DFT results

## Σ35 (513)[11-2] symmetric tilt grain boundary in fcc Al
r²SCAN results
remark: not checked against measurements
work of separation: 1.68 J/m²

## gaseous GaCl2(OH2), name: aquadichlorogallium
B2GP-PLYP-D3(BJ)//ωB97X-D3(BJ) results
remark: not checked against measurements
first vertical ionization energy: 8.53 eV
IE_ad: 6.93 eV
vertical EA: 1.74 eV
adiabatic electron affinity for forming the anion as weakly bound fragments: 2.94 eV
negative-ion vertical detachment energy (ion made up of loosely held fragments): 4.11 eV

## OH-terminated a-WO<sub>3</sub> (4.1 OH/nm²) as a model for tungsten native oxide, tricarbonyl(trimethylenemethane)ruthenium adsorbed on a full inhibitor layer of butylphosphonic acid (bound by BuPO3H2 + OH* → PC4H10O3* + H2O; 1.4 per nm²), A = 1.46 nm² per cell
transition-state theory on rev-vdW-DF2//r2SCAN+rVV10 results
remark: not checked against measurements; one patch of a glass that a learned potential made; with estimated vibrations
Arrhenius activation energy of molecular desorption at 250 °C: 0.52 eV
base-10 logarithm of the rate constant for desorption of the intact molecule in s⁻¹ at 150 °C: 11.4
base-10 logarithm of the rate constant for desorption of the intact molecule in s⁻¹ at 250 °C: 12.6

## fluorinated monoclinic HfO2(-111), with 18.3 F per nm², ligand transfer F* + Zn(C2H5)2 → C2H5* + ZnF(C2H5), which hands C2H5 to a top Hf atom (originally bonded to 5 F and 3 O), 1.31 nm² cell
r2SCAN+rVV10 results
remark: the starting site has a lower form; the surface is metastable, as it has a lower form
new carbon–hafnium bond length in the product: 2.20 Å

## GB diffusion of N in the Σ5 (310)[001] symmetric tilt GB of fcc Rh
r²SCAN results
remark: this method missed its lab check
ΔE(N_i) relative to the most stable N state there: 0.00 eV

## hydroxylated monoclinic ZrO<sub>2</sub>(-111) with 4.5 bridging OH nm⁻², reaction O-H* + MoO2Cl2 → O-MoO2Cl* + HCl, A = 1.33 nm² per cell
ωB97M-V//r2SCAN+rVV10 results
remark: r2SCAN+rVV10 missed its lab check on barriers; a higher saddle may lie on the way; includes a rearrangement of the surface; the saddle covers only part of the step
activation barrier from the adsorbed state: 0.54 eV

## Fe + W system (two neutral atoms in free space), most stable electronic state found, E = 0 for the dissociated atoms
scalar-relativistic ωB97M-V results
remark: not checked against measurements; lacks spin-orbit coupling, which matters here
E<sub>int</sub> at R = 1 Å: 124.9 eV
E<sub>int</sub> at R = 1.1 Å: 72.60 eV
E<sub>int</sub> at R = 1.2 Å: 41.44 eV
E<sub>int</sub> at R = 1.3 Å: 23.01 eV
E<sub>int</sub> at R = 1.4 Å: 12.39 eV
E<sub>int</sub> at R = 1.5 Å: 6.495 eV

## Pca2₁ Hf<sub>0.5</sub>Zr<sub>0.5</sub>O<sub>2</sub> with Al on 6.25% and W on 3.12% of the cation sites, at zero stress, single quasirandom Zr<sub>15</sub>Hf<sub>14</sub>Al<sub>2</sub>WO<sub>64</sub> supercell without domain walls, tensor axes: 1 long axis, 3 along P (P = 0 in fluorite)
LDA results
remark: not checked against measurements; uncertain, as one strain is very soft
piezoelectric modulus d<sub>33</sub>: -3.0 pm/V
piezoelectric modulus d<sub>31</sub>: -3.3 pm/V
piezoelectric modulus d<sub>32</sub>: -2.2 pm/V
piezoelectric modulus d<sub>15</sub>: -3.5 pm/V
piezoelectric modulus d<sub>24</sub>: 9.5 pm/V

## bare Si(100) in the p(2×2) buckled-dimer reconstruction, C atom (in CH3; bonded to 3 H, and to Si of the surface) of reacted AlHMe2 (split into CH4Al (on Si) and CH3 (on Si)), adsorption density 0.85 nm⁻²
r2SCAN ΔSCF on r2SCAN+rVV10 geometries results
remark: its lab check passed, but had no case like this; other products may be lower
carbon 1s ionisation energy referred to the adsorbate-free surface's vacuum level after calibration against a single measured line: 288.88 eV

## hydroxylated (010) surface of β-Ga<sub>2</sub>O<sub>3</sub> with terminal and bridging OH densities of 5.8 and 5.8 nm⁻², respectively, reaction O-H* + Sn(tBu)(NMe2)3 → O-Sn(tBu)(NMe2)2* + HNMe2 (first ligand exchange), A = 1.37 nm² per surface cell
HSE06-D3(BJ)//r2SCAN+rVV10 results
remark: not checked against measurements; other bonds change too
energy of the separated products relative to the separated reactants: -1.41 eV
reaction energy ΔE, separated reactants → adsorbed products (before desorption): -1.31 eV

## SiMe3(NEt2) adsorbed on β-Si3N4(0001) with 6.0 NH2 and 6.0 NH per nm², undissociated, 0.67 molecules/nm²
RPBE-D3//r2SCAN+rVV10 results
remark: not checked against measurements
adsorption energy, defined as E(adsorbate/surface) − E(surface) − E(free adsorbate): -0.64 eV

## N(CH<sub>3</sub>)<sub>2</sub> transfer from Al(N(CH<sub>3</sub>)<sub>2</sub>)3I* to the Al-terminated Al<sub>3</sub>Ta(110) surface to give Al(N(CH<sub>3</sub>)<sub>2</sub>)2I* and N(CH<sub>3</sub>)<sub>2</sub>*
r2SCAN+rVV10//rev-vdW-DF2 results
remark: this method puts whole depositions too far uphill
energy of reaction with all species adsorbed separately: -1.20 eV